Computed values

compound, space group, theory, result
Fe5Ni2(105) surface, I4/mmm, r2SCAN, surface energy 2.49 J m-2
Ga2O6Sr3, R-3c, HSE06, computed smallest valence-to-conduction band separation at the same k-point 4.57 eV; mass per unit volume 4.65 g/cm³; energy relative to competing phases 20 meV/atom